Computed values

magnesium ruthenium iron phosphide MgRuFeP<sub>2</sub> in #119, neutral missing Ru atom (v<sub>Ru</sub>), 25-atom supercell / LDA / density of states within about 0.4 eV of the Fermi level: 0.589 states/eV per atom
intermetallic PtAg<sub>4</sub>Cu<sub>3</sub> in #47 / GGA-PBEsol / density of states within about 0.4 eV of the Fermi level: 0.289 states/eV per atom / shear modulus (Hill average): 44.30 GPa / Young's modulus (Hill average): 121.0 GPa / highest zone-centre vibration of the computed cell: 209.3 cm⁻¹ / Poisson's ratio (Hill average): 0.365 / longitudinal speed of sound in a polycrystal: 4.228 km/s
intermetallic Fe<sub>2</sub>Co<sub>3</sub> in #156, Al at the Fe position (Al<sub>Fe</sub>) (site 1 of 4), dopant: Al, 25% / AM05 (remark: doubtful) / density of states within about 0.4 eV of the Fermi level: 1.354 states/eV per atom / spin polarisation near the Fermi level: -3.42 % / net spin moment of the cell: 5.54 μB / largest spin moment on one atom: 1.549 μB
magnesium rhodium silicide MgRh<sub>6</sub>Si<sub>4</sub> in #187, neutral Si-on-Rh antisite defect (Si<sub>Rh</sub>) (5-fold site), 33-atom supercell / HSE / density of states within about 0.4 eV of the Fermi level: 0.251 states/eV per atom
purple plague (AuAl2) in Fm-3m, Mo substituting for Au, 6.25% Mo / SCAN / density of states within about 0.4 eV of the Fermi level: 0.364 states/eV per atom
intermetallic Ba<sub>2</sub>AgZn<sub>4</sub>Al<sub>3</sub> in #115, Cd at the Ag position (Cd<sub>Ag</sub>), 1/4 substitution / r2SCAN+rVV10 / density of states within about 0.4 eV of the Fermi level: 0.495 states/eV per atom
Sr<sub>2</sub>Cu<sub>4</sub>GeP<sub>3</sub> in #115, As at the P position (As<sub>P</sub>) (4-fold site), 1/12 substitution / r2SCAN+D3(BJ)-ATM / density of states within about 0.4 eV of the Fermi level: 0.287 states/eV per atom
intermetallic Nb<sub>7</sub>Mo in #123, neutral missing Nb atom (v<sub>Nb</sub>) (site 2 of 4), 32-atom supercell / mBEEF / density of states within about 0.4 eV of the Fermi level: 1.212 states/eV per atom
Ta3W3Mo2 in Amm2, Sc substituting for Ta (next to 2 Mo, 2 Ta and 4 W), 1 in 12 / GGA-PBEsol / density of states within about 0.4 eV of the Fermi level: 0.652 states/eV per atom
intermetallic Ru<sub>5</sub>Rh<sub>3</sub>Pt<sub>2</sub> in #156, Cu at the Rh position (Cu<sub>Rh</sub>) (site 3 of 3), dopant: Cu, 16.7% / r²SCAN / density of states within about 0.4 eV of the Fermi level: 1.098 states/eV per atom
ordered Mg<sub>0.5</sub>Zn<sub>1.5</sub>Y in #164 / LDA / density of states within about 0.4 eV of the Fermi level: 0.530 states/eV per atom
intermetallic NbIr<sub>3</sub> in #221, Ti at the Ir position (Ti<sub>Ir</sub>), 1/24 substitution / EV93 / density of states within about 0.4 eV of the Fermi level: 0.473 states/eV per atom
calcium vanadium chromium boride CaVCrB<sub>6</sub> in #44 / r²SCAN / density of states within about 0.4 eV of the Fermi level: 0.363 states/eV per atom / shear modulus (Hill average): 172.6 GPa / Young's modulus (Hill average): 408.0 GPa / energy of mixing from CaCr2B6 and CaV2B6 in the Immm structure: 3.060 meV/atom / Poisson's ratio (Hill average): 0.182 / longitudinal speed of sound in a polycrystal: 10.42 km/s
Fe3Co5 in P4mm, Mo substituting for Fe (site 1 of 3), 1 in 12 / r²SCAN / density of states within about 0.4 eV of the Fermi level: 0.701 states/eV per atom / spin polarisation near the Fermi level: -53.01 % / net spin moment of the cell: 69.49 μB / largest spin moment on one atom: 3.088 μB
Hf<sub>2</sub>Zr<sub>4</sub>PtAu<sub>3</sub>Ni<sub>2</sub>Al<sub>6</sub> in #8 / HSE / density of states within about 0.4 eV of the Fermi level: 0.356 states/eV per atom / energy of mixing from HfZr2Pt2NiAl3 and HfZr2Au2NiAl3 in the Amm2 structure: 5.017 meV/atom
Sc3IrO in Cmcm, Se substituting for O, 1 in 6 / HISS / density of states within about 0.4 eV of the Fermi level: 0.448 states/eV per atom
B2 RhIn / r2SCAN+rVV10 / density of states within about 0.4 eV of the Fermi level: 0.488 states/eV per atom
intermetallic MgY<sub>2</sub>Ni in #123 / HSE / density of states within about 0.4 eV of the Fermi level: 0.570 states/eV per atom
Nb<sub>2</sub>Pt<sub>3</sub>S<sub>6</sub>Se<sub>4</sub> in #156, neutral missing S atom (v<sub>S</sub>) (site 1 of 6), 45-atom supercell / HSE06+D3(BJ) / density of states within about 0.4 eV of the Fermi level: 0.169 states/eV per atom
intermetallic ZrNbFeCo<sub>3</sub> in #160 / mBEEF / density of states within about 0.4 eV of the Fermi level: 1.010 states/eV per atom / spin polarisation near the Fermi level: -10.93 %
yttrium zirconium nitride Y<sub>5</sub>Zr<sub>3</sub>N<sub>8</sub> in #166 / r2SCAN+D3(BJ)+SOC / density of states within about 0.4 eV of the Fermi level: 0.206 states/eV per atom
cubic MgTi<sub>2</sub>O<sub>4</sub> / GGA-PBEsol / density of states within about 0.4 eV of the Fermi level: 0.567 states/eV per atom / spin polarisation near the Fermi level: 6.16 % / largest spin moment on one atom: 0.099 μB
molybdenum rhenium sulfide Mo<sub>3</sub>Re<sub>2</sub>S<sub>10</sub> in #8, neutral missing Mo atom (v<sub>Mo</sub>) (site 1 of 3), 30-atom supercell / r2SCAN-L (remark: doubtful: the average over energy may be far from the value at the Fermi level itself, and can even change the other way) / density of states within about 0.4 eV of the Fermi level: 0.293 states/eV per atom
yttrium arsenide Y<sub>5</sub>As<sub>3</sub> in #162, Pb at the As position (Pb<sub>As</sub>), 1/18 substitution / HSE03 / density of states within about 0.4 eV of the Fermi level: 0.618 states/eV per atom
hcp Y / r²SCAN / density of states within about 0.4 eV of the Fermi level: 1.643 states/eV per atom
intermetallic Nb<sub>2</sub>Co<sub>3</sub>Ag in #40, neutral Nb-on-Ag antisite defect (Nb<sub>Ag</sub>), 36-atom supercell / GGA-PBEsol / density of states within about 0.4 eV of the Fermi level: 1.262 states/eV per atom / spin polarisation near the Fermi level: -1.23 % / net spin moment of the cell: 0.862 μB / largest spin moment on one atom: 0.611 μB
V3Ni4Si4 in Immm, neutral Ni vacancy, 33-atom cell / HSE / density of states within about 0.4 eV of the Fermi level: 0.502 states/eV per atom
Cu3SbTe4 in Fmm2 / GAM / density of states within about 0.4 eV of the Fermi level: 0.393 states/eV per atom
tetragonal ZnV<sub>2</sub>O<sub>4</sub>, Mo at the vanadium position (Mo<sub>V</sub>), 1/8 substitution / GGA-PBEsol / density of states within about 0.4 eV of the Fermi level: 0.569 states/eV per atom / spin polarisation near the Fermi level: -2.55 % / net spin moment of the cell: 0.203 μB / largest spin moment on one atom: 1.468 μB
Sr2Ir3PtGa4 in P-4m2, Al substituting for Ga (site 1 of 3), 1 in 16 / BEEF-vdW / density of states within about 0.4 eV of the Fermi level: 0.381 states/eV per atom
intermetallic Cu<sub>15</sub>In<sub>4</sub> in #123 / LDA / density of states within about 0.4 eV of the Fermi level: 0.309 states/eV per atom
intermetallic Zr<sub>2</sub>Zn<sub>3</sub> in #127 / optB88-vdW / density of states within about 0.4 eV of the Fermi level: 0.538 states/eV per atom